## ZrWS4 (No. 7)
r²SCAN results
density: 5.777 g/cm³
mean distance to the nearest neighbour: 2.433 Å
lattice constant a: 6.095 Å
lattice constant b: 6.070 Å
lattice constant c: 6.381 Å
β of the conventional cell: 100.9 °